Computed values

r²SCAN on HSE06 geometries gives a Zr atom occupying a Hf lattice site paired with a Ta atom occupying a Hf lattice site in monoclinic hafnium dioxide [P2$_1$/c, No. 14] (charge 0, spin 1/2, about C1 symmetry, nucleus: Ta with 7 O at 2.01 to 2.23 Å, part of the defect and with the most spin) a spin density integrated over the atom's Voronoi cell of 0.637 electrons.
harmonic transition-state theory on RPBE//rev-vdW-DF2 predicts that the reaction Si2H6* → SiH3SiH2* + H* on Si-terminated IrSi(011) (axes b < a < c) precovered with 4.4 PF3 per nm² (in-plane cell area 1.57 nm²) (remark: the saddle has no imaginary mode on a rigid slab; any barrier to entering the layer is left out) has a common logarithm of the reaction probability per surface collision from the gas phase at 300 °C, layer blocking not included of -15.5.
HSE06 gives Be on B's site next to a vacancy of N in h-BN [P63/mmc] (at the measured lattice, charge -1, spin 1/2, about C2v symmetry, nucleus: N with 3 B at 1.44 to 1.45 Å, 4.09 Å from the atom with the most spin, mean of 2 alike) a nitrogen-14 hyperfine interaction tensor eigenvalue closest to zero of 1.09 MHz, an intermediate-magnitude principal value of the ¹⁴N hyperfine tensor of 1.11 MHz, a principal ¹⁴N hyperfine coupling constant of largest magnitude of 2.31 MHz and a core-polarization contribution to the ¹⁴N isotropic hyperfine coupling constant of -0.32 MHz.
r²SCAN+rVV10 gives O adsorbed at 6.3 per nm² on Ge(100)-(2×1) with one Cl terminating each dimer atom (surface area of 1.28 nm² per cell) (remark: a rebuilt layer, which a real surface needn't reach) a back-bond scission count per cell of 10.
r2SCAN predicts that an O atom (bonded to 3 Ga; 3.69 Å from the defect) at an O vacancy (charge +2; the missing O was bonded to 2 Ga; nearest metals Ga at 2.5 Å, Ga at 2.9 Å, Ga at 3.2 Å, Ga at 3.4 Å and Ga at 3.6 Å) in amorphous Ga$_2$O$_3$ (remark: such values missed their lab check; a learned potential made the glass; includes a lasting rearrangement of the glass) has an oxygen-17 quadrupolar coupling C_Q of 4.26 MHz and an electric-field-gradient (EFG) asymmetry η of 0.31.
HSE06 on r²SCAN geometries predicts that an O atom (bonded to 2 In and 2 Ga; 2.82 Å from the defect) at interstitial H (charge +1; as a hydroxyl; nearest metals Zn at 2.2 Å, In at 2.4 Å, In at 2.6 Å, Ga at 2.6 Å and In at 2.9 Å) in amorphous indium gallium zinc oxide with an atomic ratio of In:Ga:Zn = 3:1:1 (remark: such values missed their lab check; a learned potential made the glass) has an oxygen-17 quadrupolar coupling C_Q of -1.91 MHz.
HSE06 gives N on O's site near the interface of amorphous Al2O3 on amorphous InGaZn4O7 (2.3 Å into the amorphous Al2O3 from interface 1, at a site bonded to 4 Al) (remark: one site in one model; the glass itself may hold the carrier; includes a wider rearrangement of the stack; not converged with the cell's size; this method missed its lab check; includes rebonding) a vertical charge transition level above the VBM of amorphous InGaZn$_4$O$_7$ (charge +5 → +4) of 2.24 eV, a Franck-Condon relaxation energy in charge state +4 after the vertical transition from +5 of 1.80 eV and a configuration-coordinate difference ΔQ between the +5 and +4 charge states of 3.9 amu^½ Å.
RPBE gives Ti diffusion along the Σ3 (111)[1-10] symmetric tilt grain boundary in bcc W (remark: the same calculation in r2SCAN missed its lab check) a segregation energy from the W lattice interior, most stable bulk site as reference (negative = stable segregation) of 0.11 eV.